{"formula": "SnPt6Mn", "sg": "P4/mmm, no. 123", "xc": "DFT (r2SCAN)", "reflectance (450 nm) [%]": 63, "reflectance (550 nm) [%]": 60, "reflectance (633 nm) [%]": 62, "reflectance (650 nm) [%]": 62}
{"formula": "ErNi2B2C", "sg": "I4/mmm", "xc": "DFT (r2SCAN)", "reflectance (450 nm) [%]": 51, "reflectance (550 nm) [%]": 49, "reflectance (633 nm) [%]": 53, "reflectance (650 nm) [%]": 53}
{"formula": "Ti2PdCu2", "sg": "P4/nmm", "xc": "DFT (r2SCAN)", "reflectance (450 nm) [%]": 42, "reflectance (550 nm) [%]": 52, "reflectance (633 nm) [%]": 52, "reflectance (650 nm) [%]": 52}
{"formula": "marcasite-type CrSb2", "xc": "DFT (r2SCAN)", "reflectance (450 nm) [%]": 56, "reflectance (550 nm) [%]": 54, "reflectance (633 nm) [%]": 55, "reflectance (650 nm) [%]": 55}
{"formula": "In5GaSn", "sg": "Imma", "xc": "DFT (r2SCAN)", "reflectance (450 nm) [%]": 88, "reflectance (550 nm) [%]": 89, "reflectance (633 nm) [%]": 89, "reflectance (650 nm) [%]": 89}
{"formula": "Y4Pd2Cu", "sg": "R-3m", "xc": "DFT (r2SCAN)", "reflectance (450 nm) [%]": 35, "reflectance (550 nm) [%]": 46, "reflectance (633 nm) [%]": 54, "reflectance (650 nm) [%]": 57}
{"formula": "MnNiPtIn", "sg": "F-43m", "xc": "DFT (r2SCAN)", "reflectance (450 nm) [%]": 45, "reflectance (550 nm) [%]": 49, "reflectance (633 nm) [%]": 46, "reflectance (650 nm) [%]": 47}
{"formula": "YCu2Sn", "sg": "P63/mmc", "xc": "DFT (r2SCAN)", "reflectance (450 nm) [%]": 55, "reflectance (550 nm) [%]": 46, "reflectance (633 nm) [%]": 40, "reflectance (650 nm) [%]": 40}
{"formula": "RuNpBa2O6", "sg": "Fm-3m, no. 225", "xc": "r²SCAN+U", "reflectance (450 nm) [%]": 14, "reflectance (550 nm) [%]": 11, "reflectance (633 nm) [%]": 6, "reflectance (650 nm) [%]": 4}
{"formula": "Ru6NiNb5", "sg": "Immm, no. 71", "xc": "DFT (r2SCAN)", "reflectance (450 nm) [%]": 62, "reflectance (550 nm) [%]": 60, "reflectance (633 nm) [%]": 60, "reflectance (650 nm) [%]": 61}
{"formula": "Pd3SrO6", "sg": "Cmmm, no. 65", "xc": "DFT (r2SCAN)", "reflectance (450 nm) [%]": 40, "reflectance (550 nm) [%]": 42, "reflectance (633 nm) [%]": 41, "reflectance (650 nm) [%]": 41}
{"formula": "GaPd4La2Sb3", "sg": "P-4m2, no. 115", "xc": "DFT (r2SCAN)", "reflectance (450 nm) [%]": 40, "reflectance (550 nm) [%]": 47, "reflectance (633 nm) [%]": 47, "reflectance (650 nm) [%]": 48}
{"formula": "Co2Si", "sg": "Pnma", "xc": "DFT (r2SCAN)", "reflectance (450 nm) [%]": 50, "reflectance (550 nm) [%]": 55, "reflectance (633 nm) [%]": 58, "reflectance (650 nm) [%]": 58}
{"formula": "CuFeSc2C", "sg": "P4/mmm, no. 123", "xc": "DFT (r2SCAN)", "reflectance (450 nm) [%]": 43, "reflectance (550 nm) [%]": 43, "reflectance (633 nm) [%]": 43, "reflectance (650 nm) [%]": 43}
{"formula": "La3RhIrPtSn3", "sg": "P-6", "xc": "DFT (r2SCAN)", "reflectance (450 nm) [%]": 46, "reflectance (550 nm) [%]": 48, "reflectance (633 nm) [%]": 52, "reflectance (650 nm) [%]": 52}
{"formula": "RhCaAs", "sg": "P213, no. 198", "xc": "DFT (r2SCAN)", "reflectance (450 nm) [%]": 48, "reflectance (550 nm) [%]": 49, "reflectance (633 nm) [%]": 53, "reflectance (650 nm) [%]": 52}